Computed values

compound; space group; case; theory; remark; result
epsilon-indium monoselenide; P-6m2, hexagonal; Ir_In center (site 2 of 2), site fraction 1/16; PET-OMat-S+D3(BJ) (machine-learned potential); -; ΔE_sub 2.81 eV
Zr4MnRh3; P4/mmm; (110) surface, 6.8 Å film; PBEsol; doubtful; electronic DOS in a window of about ±0.2 eV centered on the Fermi energy 0.915 states/eV per atom
TlTaF6; R-3m, rhombohedral; -; PBEsol; -; electron band mass 1.69 m0
KCaClBr2 (110); Cmcm, orthorhombic; 12.1 Å thick film; HISS+SOC; doubtful: it includes the strain energy of another functional's geometry; surface energy 0.29 J m-2
TaCo3; I4/mmm; Pd substituting for Co (site 3 of 3), 1 in 24; r2SCAN; doubtful: the cells may be in different spin or electronic states, so their differences needn't come from the stated change; "electronic DOS in a window of about ±0.4 eV centered on the Fermi energy 0.774 states/eV per atom; net μ_spin per cell 17.3 Bohr magnetons"
FeAs4; C2/m; (001) surface, 13.9 Å film; SevenNet-l3i5 (machine-learned potential); -; surface energy 0.74 J m-2
HfTi4C5; C2/m, monoclinic; v_C^{0} center (next to 2 Hf and 4 Ti), calculated in a cell of 30 atoms; r2SCAN; -; electronic DOS in a window of about ±0.4 eV centered on the Fermi energy 0.178 states/eV per atom
Mg3Zr4; -; (101)-oriented slab, film thickness ~9 Å, {771}-oriented with respect to the parent cubic axes; vdW-DF3-opt2; -; calculated electronic band gap 0.00 eV
Cs2AgPbCl6; I4/mmm, tetragonal; v_Pb^{0} center, calculated in a cell of 40 atoms; r2SCAN; -; electronic DOS in a window of about ±0.4 eV centered on the Fermi energy 0.176 states/eV per atom
Zn4Si3GeO12; R3, rhombohedral; -; MACE-MPA-0 (machine-learned potential); -; "polycrystalline shear modulus in the Voigt-Reuss-Hill approximation 115.7 GPa; Young's modulus (Voigt–Reuss–Hill average) 293.5 GPa; frequency of the highest optical mode at Γ in the computed cell 768.9 cm-1; ΔH_mix relative to ZnGeO3 (R3c) and ZnSiO3 (R3c) 5.731 meV/atom; ν_VRH 0.268; polycrystalline longitudinal sound velocity 8.068 km/s"
HfTi2N3; P4/nmm, tetragonal; C_N center (next to 6 Ti), site fraction 1/24; r2SCAN+rVV10; -; ΔE_sub 1.57 eV
MgRuAs; P4/nmm, tetragonal; Mn_Ru center, site fraction 1/8; r2SCAN; -; "electronic DOS in a window of about ±0.4 eV centered on the Fermi energy 0.441 states/eV per atom; DOS spin polarization near E_F 5.30 %; net μ_spin per cell 2.712 Bohr magnetons; maximum local spin moment 3.323 Bohr magnetons"